Simulation summary

When FrKBrCl (P2/m) is calculated with r2SCAN+D3(BJ), the one-third of the trace of the high-frequency dielectric tensor is 2.485 and the mean long-wavelength refractive index is 1.576.

We ran AK13 on CaAl2C2 (P-3m1, no. 164) and found that its one-third of the trace of the high-frequency dielectric tensor is 7.669, its mean long-wavelength refractive index is 2.769 and its optical anisotropy Δn (ne − no) is 0.114.

We ran DFT (PBEsol) on ordered IrAsTe0.5Se0.5 (P2_1, no. 4) and found that its one-third of the trace of the high-frequency dielectric tensor is 18.53 and its mean long-wavelength refractive index is 4.304.

We ran DFT (PBEsol) on chalcopyrite CuBSe2 (+1.5% uniaxial strain along [110]) (remark: doubtful) and found that its one-third of the trace of the high-frequency dielectric tensor is 9.936 and its mean long-wavelength refractive index is 3.152.

We ran r2SCAN meta-GGA on Mg3SeS2 (Cmcm, no. 63) and found that its one-third of the trace of the high-frequency dielectric tensor is 5.219 and its mean long-wavelength refractive index is 2.285.

When Ca3SnF2 (Cmcm, no. 63) (+1.6% biaxial strain in the (001) plane, other dimensions held) is calculated with r2SCAN meta-GGA (remark: doubtful), the one-third of the trace of the high-frequency dielectric tensor is 9.246 and the mean long-wavelength refractive index is 3.041.

We ran DFT (PBEsol) on BeMgCd2TeSe3 (Cm, no. 8) (remark: doubtful) and found that its one-third of the trace of the high-frequency dielectric tensor is 6.938 and its mean long-wavelength refractive index is 2.634.

We ran DFT (PBEsol) on Rh2As2SeS (P21) and found that its one-third of the trace of the high-frequency dielectric tensor is 20.00 and its mean long-wavelength refractive index is 4.472.

We ran r2SCAN+D3(BJ) on NaLiCdTiO4 (I-4) and found that its one-third of the trace of the high-frequency dielectric tensor is 3.374, its mean long-wavelength refractive index is 1.837 and its optical anisotropy Δn (ne − no) is 0.057.

When SrInAlTe2Se2 (Pnc2, no. 30) is calculated with r2SCAN+D3(BJ)-ATM, the one-third of the trace of the high-frequency dielectric tensor is 6.437 and the mean long-wavelength refractive index is 2.537.

When SrAl2Te4 (P4/nbm, no. 125) (-3% biaxial strain in the (110) plane) is calculated with DFT (PBEsol) (remark: doubtful), the one-third of the trace of the high-frequency dielectric tensor is 8.317 and the mean long-wavelength refractive index is 2.884.

When Sr4SbBr5 (C2/m) is calculated with EV93, the one-third of the trace of the high-frequency dielectric tensor is 3.651 and the mean long-wavelength refractive index is 1.911.